DFT results

Formula  Symmetry  Case  Theory  Remark  Result
unpassivated (110) face of rutile-structured SnO₂  -  ordered monolayer of the amine C12H27N (R-NH2 → RNH2*, R = dodecyl), areal density 2.33 nm⁻², 1-molecule supercell  rev-vdW-DF2  this kind of calculation missed its lab check; sensitive to the slab's thickness; such tilts were far too large  tilt of the tails from the surface normal 67 degrees
monoclinic zirconium oxide  P2₁/c  nearest-neighbor La_Zr–Hᵢ pair, ground-state configuration in each charge state  HSE06  not checked against measurements  lowest principal value of the elastic dipole (positive if it expands the crystal) (charge 0) 18.7 eV; middle principal value of the elastic dipole (positive if it expands the crystal) (charge 0) 22.2 eV; highest principal value of the elastic dipole (positive if it expands the crystal) (charge 0) 24.4 eV
4H-silicon carbide  -  Ru_Si, 4H polytype, charge -1, spin 1/2, on the hexagonal site of Si, about Cs symmetry, nucleus: Si with 4 C at 1.85 to 1.90 Å, 3.09 Å from the atom with the most spin, mean of 2 alike  HSE06  the isotropic part lacks core polarization  isotropic ²⁹Si hyperfine coupling a -18.4 MHz; axial ²⁹Si hyperfine coupling b (A∥ = a + 2b) -1.37 MHz
the reaction CH3* → CH2* + H* on Si-terminated C54-TiSi2(111) precovered with 10.3 CH3 per nm²  -  1.36 nm² cell  optB88-vdW//rev-vdW-DF2  the same calculation in rev-vdW-DF2 missed its lab check on clean surfaces' barriers; the surface itself rearranges; the layer rearranges into a lower form than its reference; the layer has a lower arrangement that the search missed; counts from the reactant's rearranged layer; may include a further rebuilding of the surface  activation barrier from the adsorbed reactant 0.95 eV
NbC  Fm-3m  Au migration by the vacancy mechanism, on C's site, paired with a vacancy of C  RPBE on r2SCAN geometries  not checked against measurements; the ideal crystal is unstable in this method  solute-vacancy binding energy (positive if they attract) 0.02 eV
ordered Hf₀.₅Zr₀.₅O₂  Pc  nearest-neighbor Ga_Hf–Ta_Hf pair, ordered phase of the alloy, minimum-energy defect configuration at each q  HSE06  not checked against measurements  lowest principal value of the elastic dipole (positive if it expands the crystal) (charge 0) -9.5 eV; middle principal value of the elastic dipole (positive if it expands the crystal) (charge 0) -8.5 eV; highest principal value of the elastic dipole (positive if it expands the crystal) (charge 0) 0.3 eV
B out-diffusion at the stepped Rh(211) surface  -  B areal density 1.4 nm⁻², from the energetically preferred site 2.15–4.3 Å below the surface to that in the top 2.15 Å  RPBE on rescaled rev-vdW-DF2 geometries  not checked against measurements  overall barrier (without zero-point energy) 1.79 eV
Janus monolayer of SnS-type SnSiTe₂ with the SiTe half above and the SnTe half below  -  relaxed from a polar initial structure  r2SCAN  not checked against measurements; another form is lower than the polar one  valence band maximum relative to the vacuum above -4.641 eV; conduction band minimum relative to the vacuum above -3.792 eV
pre-reaction complex for the gas-phase abstraction reaction RhH(PF₃)₄ + OH → Rh(PF₃)₄ + H₂O  -  calculated as a doublet  PBE0-D3(BJ)//ωB97X-D3(BJ)  not checked against measurements  enthalpy at 298 K relative to the separated reactants -6.6 kJ/mol
interstitial O in amorphous InGaZnO4  -  at a site where it rests at charge 0 as a peroxide ion, with O bonded to Ga at 1.95 Å, Ga at 2.16 Å, and O bonded to Zn at 1.99 Å, Ga at 2.03 Å  HISS  a learned potential made the glass; not checked against measurements, and a related check on crystals missed; a single hole may be bound too weakly; one site in one model; includes a lasting rearrangement of the glass  effective correlation energy U -1.84 eV
bimolecular gas-phase exchange Co(CH₂CHCH₂)(CO)₃ + AlI₃ → CoI(CO)₃ + Al(CH₂CHCH₂)I₂  -  -  ωB97X-D3(BJ)  -  reaction entropy at 298 K and 1 bar 60.0 J/(mol K); zero-point contribution to the reaction enthalpy -10.9 kJ/mol
reactant-side complex (gas-phase insertion, SiH₂I₂ + GeH₂ → GeH₂ISiH₂I)  -  S = 0  PW6B95-D3(BJ)//ωB97X-D3(BJ)  not checked against measurements  enthalpy at 298 K relative to the separated reactants -54.0 kJ/mol